Simulation summary

At the r2SCAN+rVV10 level, the (001) surface of Zn2P2S6 in C2/m (against: water) shows an ionisation potential from a semi-local functional of 6.23 eV and a semi-local DFT electron affinity (EA) of 3.59 eV.
At the r2SCAN+rVV10 level, AcSBr in P6$_3$mc shows a formation enthalpy of -2.5 eV per atom.
At the DFT code (PBEsol) level, Si: silicon with 1 As and 1 B added, and 1 Si removed, in charge state −1, structure 9a3446 shows a relative energy (starting structure = 0) of -0.76 eV.
According to r2SCAN+rVV10, ScGeTe in I4/mmm has a net spin moment of 0.0 μB per atom.
At the band alignment in G0W0 (on r2SCAN's bands) level, double perovskite MgPb$_2$TeO$_6$ (11-20) in R-3 shows a quasiparticle ionisation energy (IE) from G_0W_0 of 7.17 eV and a one-shot GW electron affinity at the most stable facet of 2.51 eV.
According to hybrid DFT (HSE06), MgAs$_4$ in P4$_1$2$_1$2 has a computed band-gap energy of 1.5 eV.
According to learned potential, on a structure that it relaxed and DFT didn't, the (112) surface of TiNbIr6 in P4/mmm has a H adsorption energy from a machine-learned potential (geometry optimized with that potential, not DFT) of -0.80 eV, a ML-potential ΔE$_{ads}$(OH) on the ML-relaxed, not DFT-relaxed, structure of -0.69 eV and a H adsorption energy minus OH adsorption energy from a machine-learned potential (geometry optimised with that potential, not DFT) of -0.11 eV.
At the DFT code (PBE) level, cation-first Al$_2$PAs/SiGe$_3$ at −1.2% strain with As–Zn pairs (remark: positive if it keeps its carrier in the second material) shows a VBM offset of 0.756 eV and a CBM offset of 0.239 eV.
At the DFT (r2SCAN) level, Al$_4$Ir$_3$Rh in I4/mmm shows a net spin moment of 0.0 μB per atom.
At the golden rule with model ε(q) on k·p from HSE with spin-orbit coupling, exact exchange interpolated by composition level, Ga$_3$InAs$_4$ subjected to a strain of +1% shows a log10 of the direct Auger recombination coefficient for electrons of -30.60 cm⁶/s.
According to our DFT code (PBE), Ti on nitride planes Al·Al·Al·Al·Al·Al·Al·Al·Al on GaN at −2.4% strain, In in channel plane 3 (remark: planes in order from the GaN) has a two-dimensional carrier density n$_{2D}$ of 27.5 10¹²/cm², a mean value of the barrier height of 1.72 eV, a minimum rumpling of a nitride plane of 0.61 angstrom, an electron gas depth of 5.92 angstrom and a subband spacing of 1.19 eV.
At the VASP (PBEsol with hybrid band edges) level, ZnTe with P impurities at 10^18.3 cm⁻³, grown at 625 °C under conditions corresponding to 0.8 on a scale from anion-poor (0) to anion-rich (1) shows a log10 p (cm^-3) of 18.15, a log₁₀ solid solubility (cm⁻³) of 17.72 and a chemical potential excess over saturation of 0.201 eV.
According to r2SCAN+rVV10, CaCs$_2$Te$_2$ (0001) in P-3m1 has a surface energy of 0.1 J m⁻².
At the hybrid DFT (HSE06) level, ordered Rb$_{0.5}$Na$_{0.5}$O in P6$_3$/mmc shows a computed band-gap energy of 3.2 eV.
At the DFT (r2SCAN) level, LiPN$_2$ in Pna2$_1$ shows a computed band-gap energy of 5.6 eV.
At the hybrid DFT (HSE06) level, GaZn$_2$Se$_3$I in P1 shows a computed smallest direct gap of 2.50 eV.